First-principles data

r2SCAN+rVV10 predicts that wurtzite AlN doped with Sc (16.7% of all cation sites), with the dopants filling adjacent c-planes in sequence (Al₄₀Sc₈N₄₈ periodic cell, no epitaxial constraint, relaxed lattice) has an average Bader charge per Al atom of 2.50 e, an average Bader charge per Sc atom of 1.85 e and an average Bader charge per N atom of -2.39 e.
r2SCAN+rVV10 predicts that Ti-substituted Al₀.₆₇Sc₀.₃₃N in the rocksalt structure (cation-site occupancy: 12.5% Ti, 4.17% compensating vacancies) (zero pressure, one Al₂₄Sc₁₆Ti₆N₄₈ SQS) has an average Bader charge per Al atom of 2.52 e, an average Bader charge per Sc atom of 1.89 e, an average Bader charge per Ti atom of 2.07 e and an average Bader charge per N atom of -2.15 e.
r2SCAN+rVV10 predicts that wurtzite-type AlN with magnesium substituted on 25% and tantalum on 12.5% of the cation sites ((0001) film, εxx = εyy = +1%, single SQS cell (Al₃₀Mg₁₂Ta₆N₄₈)) has an average Bader charge per Al atom of 2.49 e, an average Bader charge per Ta atom of 2.51 e, an average Bader charge per Mg atom of 1.70 e and an average Bader charge per N atom of -2.30 e.